compound; symmetry; system; functional; remark; result; experimental value
PtAg3CuAl3; P4mm; -; r2SCAN; -; density of states within about 0.2 eV of the Fermi level 0.248 states/eV per atom; -
TaWSe4; P-6m2; -; PBE+D3(BJ); -; density of states within about 0.2 eV of the Fermi level 0.434 states/eV per atom; -
A15 Mo3Si; -; -; PBEsol; -; density of states within about 0.2 eV of the Fermi level 0.488 states/eV per atom; -
GeZrN2; P4/mmm; -; PBEsol; -; "density of states within about 0.2 eV of the Fermi level 0.392 states/eV per atom; mean Fermi velocity 7.016 10⁵ m/s; shear modulus (Hill average) 82.44 GPa; Young's modulus (Hill average) 217.3 GPa; elastic constant C11 346.4 GPa; elastic constant C12 144.8 GPa"; -
CrZrCN; R3m; (0001) biaxial strain, ε = -1.5%; LDA; not the ground state; "density of states within about 0.2 eV of the Fermi level 0.699 states/eV per atom; mean Fermi velocity 2.569 10⁵ m/s; spin polarisation near the Fermi level 51.01 %; largest spin moment on one atom 1.806 μB"; -
CuCo7; P4/mmm; (001) biaxial strain, ε = -0.5%; PBEsol; -; "density of states within about 0.2 eV of the Fermi level 1.130 states/eV per atom; spin polarisation near the Fermi level -72.40 %; largest spin moment on one atom 1.643 μB"; -
ZrW2TaSi4; Pm; -; PBE; -; density of states within about 0.2 eV of the Fermi level 0.616 states/eV per atom; -
SnPt2Se6; P-3m1; +3% biaxial strain in the (0001) plane; LDA; -; density of states within about 0.2 eV of the Fermi level 0.181 states/eV per atom; -
Sn5Ge3; Cm; +3% strain along the [010] axis, no transverse cell relaxation; PBEsol; -; "density of states within about 0.2 eV of the Fermi level 0.097 states/eV per atom; energy relative to the unstrained cell 6.617 meV/atom; uniaxial stress, positive in tension 2.466 GPa"; -
hexagonal close-packed Tm; -; [11-20] axis strained uniaxially by -2%; PBE; -; "density of states within about 0.2 eV of the Fermi level 11.05 states/eV per atom; mean Fermi velocity 0.342 10⁵ m/s; spin polarisation near the Fermi level -91.41 %; largest spin moment on one atom 1.211 μB"; unstrained Tm (hexagonal, P63/mmc): ordered moment = 7 μB (for Tm, neutron diffraction)
Ni3Al4; C2/m; (100) biaxial strain, ε = -2.4%; PBE; -; density of states within about 0.2 eV of the Fermi level 0.462 states/eV per atom; -
SnMoS4; -; isolated sheet; LDA; -; density of states within about 0.2 eV of the Fermi level 0.323 states/eV per atom; -
HfCoRuSi2; Cmme; -; r2SCAN; -; density of states within about 0.2 eV of the Fermi level 0.553 states/eV per atom; -
In3NPAs; P3m1; (0001) biaxial strain, ε = +3%; PBE; -; "density of states within about 0.2 eV of the Fermi level 0.102 states/eV per atom; energy relative to the unstrained cell 14.12 meV/atom; mean in-plane stress, positive in tension 3.137 GPa"; -
Pb2FeNbO6; P4/mmm; -; PBEsol; -; "density of states within about 0.2 eV of the Fermi level 0.325 states/eV per atom; spin polarisation near the Fermi level -48.30 %; largest spin moment on one atom 2.939 μB"; PbFe0.5Nb0.5O3 (alloy, rhombohedral perovskite, R3): ordered moment = 2.55 μB (polycrystal, for Fe, 4.2 K, neutron diffraction)
MgSnSb2; R3m; at the lattice parameters of MgSnBi2; r2SCAN+D3(BJ); doubtful; density of states within about 0.2 eV of the Fermi level 0.133 states/eV per atom; -